DFT results

[DD-PBE0] substitutional nitrogen impurity (N_O) in low-density (4.75 g cm⁻³) amorphous InGaZnO4, at the position of a host O atom formerly bound to In (2.11 Å), In (2.14 Å) and In (2.26 Å) (remark: a learned potential made the glass; not checked against measurements, and a related check on crystals missed; one site in one model): transition level below conduction band (+1/-1) = 1.45 eV, transition level above valence band (+1/-1) = 2.87 eV